Calculated properties

## Mg6SeTe5 in R3, +2% biaxial strain in the (10-10) plane
PET-OMat-S (machine-learned potential) results
lowest q = 0 optical phonon frequency ν_opt (minus sign if imaginary): 42.42 cm⁻¹